LiIrIn2 [Fm-3m]
functional: PBEsol + Boltzmann transport
remark: the same calculation in r2SCAN missed its lab check
EMFP at 295 K (ρλ product / phonon-limited resistivity): 11.0 nm
electronic mean free path at 295 K, weighted by contribution to the current: 12.0 nm

AlCl4(ads) → AlCl3(ads) + Cl(ads) on NiAl(110) with mixed Al/Ni termination
functional: harmonic transition-state theory on rev-vdW-DF2
remark: this method missed its lab check on barriers
log₁₀ of the forward rate constant kf (s⁻¹) at 200 °C: 4.7
log₁₀ of the forward rate constant kf (s⁻¹) at 300 °C: 6.1
log₁₀ of the forward rate constant kf (s⁻¹) at 400 °C: 7.0
log10 of the backward rate constant in site⁻¹ s⁻¹ at 300 °C and unit coverages: 2.4